amorphous InGaZnO4 of low density (5.24 g/cm³), H atom (neighbours Zn at 1.83 Å (which has 4 O), In at 1.90 Å (5 O); nearest O at 2.44 and 2.60 Å) at interstitial H (charge -1; as H on metal; nearest metals Zn at 1.8 Å, In at 1.9 Å, Zn at 2.7 Å, Ga at 2.7 Å and In at 2.8 Å) by HSE06 on r2SCAN geometries (remark: such values missed their lab check, which had only other elements; a learned potential made the glass; usually not the lowest form at this charge; includes a lasting rearrangement of the glass; the sign means little, as η is near 1) => nuclear quadrupole coupling constant C_Q of ²H -0.030 MHz, η (EFG) 0.95